First-principles data

PET-MAD-S 1.6 (machine-learned potential) predicts that Cs2RbCd12As9 (Cmmm) has a shear modulus (Hill average) of 15.69 GPa, a Young's modulus (Hill average) of 40.00 GPa, a Poisson's ratio (Hill average) of 0.275, a longitudinal speed of sound in a polycrystal of 2.921 km/s, a transverse speed of sound in a polycrystal of 1.627 km/s and an elastic Debye temperature of 178.2 K.

MACE-MPA-0 (machine-learned potential) predicts that CoPdPt₆Ni₆ intermetallic (Cm, No. 8) has a shear modulus (Hill average) of 80.61 GPa, a Young's modulus (Hill average) of 215.6 GPa, a Poisson's ratio (Hill average) of 0.337, a longitudinal speed of sound in a polycrystal of 4.727 km/s, a transverse speed of sound in a polycrystal of 2.341 km/s and an elastic Debye temperature of 327.6 K.